First-principles data

According to DFT-r2SCAN, RuRh2Pt [P4/mmm] has an average atomic basin volume of ruthenium from Bader analysis of 13.2 Å³, an average atomic basin volume of rhodium from Bader analysis of 13.6 Å³ and an average atomic basin volume of platinum from Bader analysis of 15.8 Å³.

At the r2SCAN+rVV10 level, Ca9Sb3N2 [P-3m1] shows an average atomic basin volume of calcium from Bader analysis of 15.3 Å³, an average atomic basin volume of antimony from Bader analysis of 53.1 Å³ and an average atomic basin volume of nitrogen from Bader analysis of 19.1 Å³.

According to DFT-r2SCAN, Ti2PdAl [P4/mmm] has an average atomic basin volume of titanium from Bader analysis of 11.8 Å³, an average atomic basin volume of palladium from Bader analysis of 24.6 Å³ and an average atomic basin volume of aluminum from Bader analysis of 14.8 Å³.

At the r2SCAN+U level, Ba5Mn5O14 [Ama2] shows an average atomic basin volume of barium from Bader analysis of 22.6 Å³, an average atomic basin volume of manganese from Bader analysis of 7.8 Å³ and an average atomic basin volume of oxygen from Bader analysis of 12.8 Å³.

At the DFT-r2SCAN level, Ba3In2Sn3 [Cmcm] shows an average atomic basin volume of barium from Bader analysis of 31.4 Å³, an average atomic basin volume of indium from Bader analysis of 31.1 Å³ and an average atomic basin volume of tin from Bader analysis of 41.4 Å³.

At the r2SCAN+U level, FeTaMoO6 [P4_2nm] shows an average atomic basin volume of iron from Bader analysis of 9.4 Å³, an average atomic basin volume of tantalum from Bader analysis of 9.0 Å³, an average atomic basin volume of molybdenum from Bader analysis of 9.4 Å³ and an average atomic basin volume of oxygen from Bader analysis of 12.5 Å³.

According to DFT-r2SCAN, UMn2Si2 [I4/mmm] has an average atomic basin volume of uranium from Bader analysis of 20.8 Å³, an average atomic basin volume of manganese from Bader analysis of 13.1 Å³ and an average atomic basin volume of silicon from Bader analysis of 18.1 Å³.

At the r2SCAN+rVV10 level, C18H18Cu3N18Na2O6 [P-1] shows an average atomic basin volume of sodium from Bader analysis of 8.5 Å³, an average atomic basin volume of copper from Bader analysis of 10.7 Å³, an average atomic basin volume of carbon from Bader analysis of 9.3 Å³, an average atomic basin volume of oxygen from Bader analysis of 13.7 Å³, an average atomic basin volume of nitrogen from Bader analysis of 14.5 Å³ and an average atomic basin volume of hydrogen from Bader analysis of 6.6 Å³.

At the DFT-r2SCAN level, Y2Ni2Pt5Ga [P4/mbm] shows an average atomic basin volume of yttrium from Bader analysis of 13.4 Å³, an average atomic basin volume of nickel from Bader analysis of 11.1 Å³, an average atomic basin volume of platinum from Bader analysis of 20.1 Å³ and an average atomic basin volume of gallium from Bader analysis of 13.5 Å³.

At the DFT-r2SCAN level, Hf3CoGa3 [C2/m] shows an average atomic basin volume of hafnium from Bader analysis of 15.4 Å³, an average atomic basin volume of cobalt from Bader analysis of 16.1 Å³ and an average atomic basin volume of gallium from Bader analysis of 19.4 Å³.

At the r2SCAN+rVV10 level, C14H13Cl2NO4 [P-1] shows an average atomic basin volume of carbon from Bader analysis of 9.1 Å³, an average atomic basin volume of hydrogen from Bader analysis of 5.8 Å³, an average atomic basin volume of oxygen from Bader analysis of 15.7 Å³, an average atomic basin volume of nitrogen from Bader analysis of 12.9 Å³ and an average atomic basin volume of chlorine from Bader analysis of 29.5 Å³.

At the DFT-r2SCAN level, RbAgF4 [I4/mcm] shows an average atomic basin volume of rubidium from Bader analysis of 25.3 Å³, an average atomic basin volume of silver from Bader analysis of 15.6 Å³ and an average atomic basin volume of fluorine from Bader analysis of 16.3 Å³.

According to r2SCAN+rVV10, C5H6BiCl4N [Cc] has an average atomic basin volume of nitrogen from Bader analysis of 13.6 Å³, an average atomic basin volume of hydrogen from Bader analysis of 5.4 Å³, an average atomic basin volume of bismuth from Bader analysis of 20.9 Å³, an average atomic basin volume of carbon from Bader analysis of 11.0 Å³ and an average atomic basin volume of chlorine from Bader analysis of 33.3 Å³.

At the DFT-r2SCAN level, V3Rh2Ir3 [Immm] shows an average atomic basin volume of vanadium from Bader analysis of 9.0 Å³, an average atomic basin volume of rhodium from Bader analysis of 14.5 Å³ and an average atomic basin volume of iridium from Bader analysis of 17.8 Å³.

According to r2SCAN+rVV10, Rb2Ag2HfTe4 [C222] has an average atomic basin volume of rubidium from Bader analysis of 29.9 Å³, an average atomic basin volume of silver from Bader analysis of 24.4 Å³, an average atomic basin volume of hafnium from Bader analysis of 16.6 Å³ and an average atomic basin volume of tellurium from Bader analysis of 45.8 Å³.

According to DFT-r2SCAN, Nb4SnC2Se [P-6m2] has an average atomic basin volume of niobium from Bader analysis of 13.3 Å³, an average atomic basin volume of tin from Bader analysis of 25.1 Å³, an average atomic basin volume of carbon from Bader analysis of 11.8 Å³ and an average atomic basin volume of selenium from Bader analysis of 21.1 Å³.

According to DFT-r2SCAN, LaMgZnIn2 [I-4m2] has an average atomic basin volume of lanthanum from Bader analysis of 26.2 Å³, an average atomic basin volume of magnesium from Bader analysis of 7.6 Å³, an average atomic basin volume of zinc from Bader analysis of 22.5 Å³ and an average atomic basin volume of indium from Bader analysis of 33.7 Å³.

At the r2SCAN+rVV10 level, TlMgScTe3 [P21/m] shows an average atomic basin volume of thallium from Bader analysis of 32.5 Å³, an average atomic basin volume of magnesium from Bader analysis of 6.8 Å³, an average atomic basin volume of scandium from Bader analysis of 12.2 Å³ and an average atomic basin volume of tellurium from Bader analysis of 46.4 Å³.

At the r2SCAN+U+rVV10 level, Tl3Mn2Cl7 [I4/mmm] shows an average atomic basin volume of thallium from Bader analysis of 31.5 Å³, an average atomic basin volume of manganese from Bader analysis of 10.7 Å³ and an average atomic basin volume of chlorine from Bader analysis of 28.5 Å³.

According to DFT-r2SCAN, MgPd15Bi4 [P4/mmm] has an average atomic basin volume of magnesium from Bader analysis of 5.6 Å³, an average atomic basin volume of palladium from Bader analysis of 17.1 Å³ and an average atomic basin volume of bismuth from Bader analysis of 18.6 Å³.

According to DFT-r2SCAN, NbV5Ru4 [P4/mmm] has an average atomic basin volume of niobium from Bader analysis of 16.3 Å³, an average atomic basin volume of vanadium from Bader analysis of 10.0 Å³ and an average atomic basin volume of ruthenium from Bader analysis of 18.0 Å³.

According to r2SCAN+rVV10, C16H12 [P2_1/c] has an average atomic basin volume of carbon from Bader analysis of 11.1 Å³ and an average atomic basin volume of hydrogen from Bader analysis of 6.9 Å³.

At the r2SCAN+rVV10 level, C13H15N3O3 [Cc] shows an average atomic basin volume of carbon from Bader analysis of 8.9 Å³, an average atomic basin volume of hydrogen from Bader analysis of 5.2 Å³, an average atomic basin volume of oxygen from Bader analysis of 16.9 Å³ and an average atomic basin volume of nitrogen from Bader analysis of 15.2 Å³.

At the r2SCAN+rVV10 level, C11H11NO4 [P-1] shows an average atomic basin volume of carbon from Bader analysis of 9.0 Å³, an average atomic basin volume of hydrogen from Bader analysis of 4.5 Å³, an average atomic basin volume of oxygen from Bader analysis of 16.8 Å³ and an average atomic basin volume of nitrogen from Bader analysis of 12.5 Å³.